Calculated properties

Q: What does r2SCAN on HSE06 geometries give for F on O's site next to Zr on Hf's site in monoclinic HfO2 (P21/c) (charge 0, spin 1/2, on the O site with 3 Hf at a mean 2.08 Å, about C1 symmetry, nucleus: F with 2 Hf at 2.10 to 2.25 Å and 1 Zr at 2.22 Å, part of the defect, 2.22 Å from the atom with the most spin)?
A: The local spin population from Voronoi analysis is 0.048 electrons.

Task: estimate the DD-PBE0 on HSE06 geometries result for the Be-Al pair (Be(Si)–Al(Si)) in 4H-SiC (4H polytype, charge 0, spin 1/2, on the hexagonal site of Si and the quasi-cubic site of Si, about Cs symmetry, nucleus: Si with 4 C at 1.87 to 1.90 Å, 1.87 Å from the atom with the most spin, mean of 2 alike, the lower in isotropic coupling's size of 2 such) (remark: the ground state is unsure; may be spin-contaminated).
Answer: local spin population from Voronoi analysis 0.008 electrons